Computed values

- orthorhombic RuAu5Zn6 (Cmmm): r²SCAN absorptive part of the interband relative permittivity at 3 eV 12, absorptive part of the interband relative permittivity at 5 eV 6.7
- monoclinic In2Te5 (C2/m): r2SCAN+rVV10 effective mass of electrons in the layer plane 0.44 mₑ, m*_DOS (electrons) 0.37 mₑ, effective density of states at the conduction band edge at 300 K 5.7e+18 cm⁻³, energy separation between the two lowest conduction bands 0.32 eV, effective hole mass 0.41 mₑ, hole mass m_h along the layers 0.36 mₑ
- monoclinic KAuZrTe3 (P21/m): HSE calculated energy gap 0.4 eV
- tetragonal AuAlSe2 (P42/m): r2SCAN+rVV10 shifted to the HSE06 gap direct absorption onset at α = 1 μm⁻¹ 3.95 eV, calculated energy difference ΔE (absorption onset minus band gap) 0.55 eV, direct absorption onset at α = 10 μm⁻¹ 4.24 eV, linear absorption coefficient (direct transitions, 589 nm) 0.00 per μm, maximum theoretical PV efficiency for a 0.5-micrometer-thick absorber (direct absorption only) 0.0 %
- monoclinic LiSr2TcN4 (P21/m): r²SCAN energy separation between the two highest valence bands 0.21 eV
- tetragonal Y5Al2As (I4/mcm): r²SCAN Y–Al nearest-neighbor distance 3.00 Å, Y–As nearest-neighbor distance 3.13 Å
- monoclinic MgPd8Zn2 (C2/m): r²SCAN magnitude of C_Q(Zn) 4.87 MHz, max. NQR freq. (Zn) 1.46 MHz
- hexagonal YbPd2Al3 (P6/mmm): r²SCAN compression modulus 113 GPa
- tetragonal Pt4Cu3Ga (P4/mmm): r²SCAN calculated electronic band gap E_g with SOC included 0.00 eV
- tetragonal Ru2TaGe (I4/mmm): r²SCAN color coordinate L* 77, a* value 0.00, b* -4, C*_ab 4
- rhombohedral LiPbP (R-3m): r2SCAN+rVV10 shifted to the HSE06 gap n(0) 3.64, clamped-ion dielectric permittivity ε(∞) 13.3, RI at 589 nm 4.27, optical anisotropy Δn in the long-wavelength limit 0.045, birefringence at 589 nm 0.982, direct absorption onset at α = 1 μm⁻¹ 0.98 eV
- Cd2ZnO3 (Imm2): r²SCAN electron effective mass m* 0.08 mₑ